Compound, Case, Functional, Remark, Result
amorphous Al2O3 with 7.2×10¹⁴ OH/cm², "reaction O-H* + MoO2Cl2 → O-MoO2Cl* + HCl at a full inhibitor layer of CF3COOH (bound by CF3COOH + OH* → C2O2F3* + H2O; 3.6 per nm²), 1.11 nm² slab cell, gas phase at 10 Pa", transition-state theory on r2SCAN+rVV10, not checked against measurements; an unconfirmed saddle; one patch of a glass that a learned potential made; other bonds change too; the slab has a lower form; with estimated vibrations, log10 of the backward rate constant (s⁻¹) at 400 °C 6.4
bare Ru(0001) slab, "reaction [C2H3O2]* + HfCpCl3 → Cl* + [C2H3O2]Hf(C5H5)Cl2* (HfCpCl3 = trichloro(cyclopentadienyl)hafnium) at a full inhibitor layer of acetic acid (bound by AcOH → C2H3O2* + ½ H2; 7.6 per nm²), 1.57 nm² slab cell, gas phase at 10 Pa", transition-state theory on optB88-vdW//r2SCAN+rVV10, "not checked against measurements; a higher saddle may lie on the way; a product has no bond to the surface, and might desorb; with estimated vibrations", log10 of the backward rate constant (s⁻¹) at 250 °C -14.9
bare W(110) slab, "reaction SiH3(NiPr2) → SiH2(NiPr2)* + H* (SiH3(NiPr2) = (diisopropylamino)silane) at a full inhibitor layer of (dimethylamino)trimethylsilane (bound by SiMe3(NMe2) → SiC5H14N* + ½ H2; 2.0 per nm²), 1.48 nm² slab cell, gas phase at 10 Pa", transition-state theory on optB88-vdW//r2SCAN+rVV10, "not checked against measurements; an unconfirmed saddle; other bonds change too; the inhibitors move aside, over an unknown barrier; with estimated vibrations", log10 of the backward rate constant (s⁻¹) at 250 °C 4.8
amorphous HfO2 with 6.7×10¹⁴ OH/cm², "reaction O-H* + Hf(OtBu)4 → O-Hf(OtBu)3* + tBuOH (Hf(OtBu)4 = tetrakis(tert-butoxo)hafnium) at a full inhibitor layer of acetylacetone (enol) (bound by Hacac + OH* → C5H7O2* + H2O; 3.3 per nm²), less one molecule per cell,, 1.19 nm² slab cell, gas phase at 10 Pa", transition-state theory on ωB97M-V//r2SCAN+rVV10, "not checked against measurements; a surface atom is drawn up, over an unknown barrier; an unconfirmed saddle; one patch of a glass that a learned potential made; with estimated vibrations", "log10 of the backward rate constant (s⁻¹) at 250 °C 8.6; base-10 logarithm of the reactive sticking coefficient, 250 °C -21.7"
clean TiN(100) surface, "reaction [C2H6N]* + Ru(tmm)(CO)3 → [C2H6N]Ru(tmm)(CO)2* + CO (Ru(tmm)(CO)3 = tricarbonyl(trimethylenemethane)ruthenium) at a full inhibitor layer of bis(dimethylamino)dimethylsilane (bound by SiMe2(NMe2)2 → SiC4H12N* + C2H6N*; 1.1 per nm²), 1.78 nm² slab cell, gas phase at 10 Pa", transition-state theory on rev-vdW-DF2//r2SCAN+rVV10, not checked against measurements; its electronic state is in doubt; other bonds change too; with estimated vibrations, log10 of the backward rate constant (s⁻¹) at 250 °C 10.5; −k_B d ln k_des/d(1/T) of the gaseous product at 250 °C 0.89 eV; log10 of the desorption rate constant of the gaseous product in s⁻¹ at 250 °C 5.3
bare Cu(111) slab, "reaction Hf(NEtMe)4 → C12H31HfN4* + H* (by C-H scission; Hf(NEtMe)4 = tetrakis(ethylmethylamido)hafnium) at a full inhibitor layer of 3-hexyne (bound by hexyne → C6H9* + ½ H2; 2.7 per nm²), less one molecule per cell,, 1.48 nm² slab cell, gas phase at 10 Pa", transition-state theory on r2SCAN+rVV10, "not checked against measurements; a product has no bond to the surface, and might desorb; the inhibitors move aside, over an unknown barrier; with estimated vibrations", log10 of the backward rate constant (s⁻¹) at 250 °C 12.0
bare Mo(110) slab, "reaction MoCl5 → MoCl4* + Cl* at a full inhibitor layer of phenol (bound by phenol → C6H5O* + ½ H2; 2.6 per nm²), 1.54 nm² slab cell, gas phase at 10 Pa", transition-state theory on rev-vdW-DF2//r2SCAN+rVV10, not checked against measurements; each molecule is taken to wait as the bound ion; with estimated vibrations, log10 of the backward rate constant (s⁻¹) at 400 °C 12.3
"a-TiO2 with chemisorbed Ru(EtCp) (OH: 4.1 nm⁻², bound through O, formed from Ru(EtCp)2 + O-H* with EtCpH released)", "reaction Ru(EtCp)* + H2 → RuH(EtCp)* + H* (with that H on an atom that held the fragment), 1.46 nm² slab cell, gas phase at 10 Pa", transition-state theory on r2SCAN+rVV10, not checked against measurements; one patch of a glass that a learned potential made, log10 of the backward rate constant (s⁻¹) at 250 °C 4.8
a-Si3N4 slab terminated by NH2 (4.3 nm⁻²) and NH (4.3 nm⁻²), "reaction N-H* + SiMe3Cl → N-SiMe3* + HCl (SiMe3Cl = chlorotrimethylsilane), 1.16 nm² slab cell, gas phase at 10 Pa", transition-state theory on optB88-vdW//r2SCAN+rVV10, r2SCAN+rVV10 missed its lab check on sticking probabilities; its edge-sharing tetrahedra may be unusually reactive; one patch of a glass that a learned potential made; the adsorbed by-product has given its proton to another atom; the slab has a lower form, log10 of the backward rate constant (s⁻¹) at 250 °C 1.8
amorphous SiO2 with 4.1×10¹⁴ OH/cm², "reaction [C4H10O2Si]H* + HfCp(NMe2)3 → [C4H10O2Si]Hf(C5H5)(NMe2)2* + HNMe2 (HfCp(NMe2)3 = (cyclopentadienyl)tris(dimethylamido)hafnium) at a full inhibitor layer of butyltrihydroxysilane (bound by Si(nBu)(OH)3 + H* → SiC4H11O2* + H2O; 2.8 per nm²), less one molecule per cell,, 1.45 nm² slab cell, gas phase at 10 Pa", transition-state theory on rev-vdW-DF2//r2SCAN+rVV10, not checked against measurements; one patch of a glass that a learned potential made; the slab has a lower form; with estimated vibrations, "log10 of the backward rate constant (s⁻¹) at 250 °C 7.6; base-10 logarithm of the reactive sticking coefficient, 250 °C 0.0"